r2SCAN+rVV10 predicts that tetragonal BaAu2S2 [#141] has a formation energy from the elements of -1.07 eV per atom.
r2SCAN+U gives perovskite TmCrO3 an elastic modulus c44 of 91.2 GPa, an elastic modulus c55 of 127 GPa and an elastic modulus c66 of 128 GPa.
hybrid DFT (HSE06) gives rhombohedral Ba6PtS [#148] a computed E_gap of 0.00 eV.
DFT (r2SCAN) gives Ag6SbF12 [R-3] a total spin magnetic moment with spin-orbit coupling of 0.96 μB per formula unit.
r2SCAN shifted to the HSE06 gap gives NaCuS2 [Pnnm] a refractive index for 589 nm light polarised parallel to the a-axis of 3.04, a RI at 589 nm (along b) of 2.89 and an index of refraction for c-polarized light (589 nm) of 9.66.
DFT (r2SCAN) gives cubic Pb2Hg4O(NO3)6 [#227] an effective mass of electrons of 0.52 m_0.
r2SCAN+rVV10 gives Cs2NpPu2S6 [C2/m] a ⟨V_Bader⟩(Cs) of 38.0 Å³, a ⟨V_Bader⟩(Np) of 19.5 Å³, a ⟨V_Bader⟩(Pu) of 20.6 Å³ and a ⟨V_Bader⟩(S) of 32.9 Å³.
DFT (r2SCAN) gives monoclinic Au3Al [#12] an interband contribution to ε_2 at 0.5 eV of 40, an interband contribution to ε_2 at 0.75 eV of 33, an interband contribution to ε_2 at 1 eV of 47, an interband contribution to ε_2 at 1.25 eV of 27, an interband contribution to ε_2 at 1.5 eV of 19 and an interband contribution to ε_2 at 2 eV of 13.